DFT results

compound; system; theory; remark; result
isolated system of two neutral calcium atoms; lowest electronic state found, head-on collision, vs. center-of-mass energy; scalar-relativistic ωB97M-V; not checked against measurements; "distance of closest approach (at 1 eV) 3.008 Å; distance of closest approach (at 3 eV) 2.316 Å; distance of closest approach (at 10 eV) 1.698 Å; distance of closest approach (at 30 eV) 1.336 Å; distance of closest approach (at 100 eV) 0.979 Å; distance of closest approach (at 300 eV) 0.725 Å"
single gas-phase pair of neutral O and Tl atoms; lowest electronic state found, head-on collision, vs. center-of-mass energy; scalar-relativistic r²SCAN; not checked against measurements; "distance of closest approach (at 1000 eV) 0.502 Å; distance of closest approach (at 3000 eV) 0.3384 Å"